Q: What does GGA-PBEsol give for Rb$_{2}$TlScBr$_{6}$ (Fm$\bar{3}$m) (under 8 GPa)?
A: The atomic volume is 29.5 Å³ per atom.